{"formula": "LuScS₂Br₂", "case": "2D sheet", "xc": "r²SCAN", "remark": "doubtful", "E_vac − E_VBM [eV]": 7.07}
{"formula": "Yb₄Bi₃", "sg": "I4̄3d", "xc": "HISS", "density of states within about 0.4 eV of the Fermi energy [states/eV per atom]": 0.511}
{"formula": "Ir₂Pt", "case": "film, in (010) orientation,, approximately 12 Å thick, with Rh on the outermost Ir sites", "xc": "PBEsol", "E_vac − E_F [eV]": 5.47}
{"formula": "Zr₃AlO", "sg": "Cmcm", "xc": "PET-OMat-S (machine-learned potential)", "volume per atom [Å^3/atom]": 17.3}
{"formula": "chalcopyrite lithium aluminum telluride (110) surface", "case": "6.7 Å thick film", "xc": "LAK", "electron affinity (EA) [eV]": 3.50}
{"formula": "AgCu2Al", "sg": "Pmmn", "case": "(001) surface, 14.0 Å film", "xc": "GAM", "density of states within about 0.2 eV of the Fermi energy [states/eV per atom]": 0.283}
{"formula": "Ru₂NiCuAl₄", "sg": "Cm", "case": "substitutional Co on the Ni site (Co_Ni), substituted fraction x = 1/4", "xc": "PET-OMat-S (machine-learned potential)", "substitution energy [eV]": 0.16}
{"formula": "Y₃Ga", "sg": "Cmmm", "xc": "PBEsol", "density of states within about 0.4 eV of the Fermi energy [states/eV per atom]": 1.136, "VRH shear modulus G [GPa]": 28.05, "Young's modulus E in the Hill approximation [GPa]": 70.90, "Poisson's ratio (Hill)": 0.264, "polycrystalline longitudinal elastic wave velocity v_l [km s⁻¹]": 4.091, "aggregate shear-wave velocity V_S [km s⁻¹]": 2.317}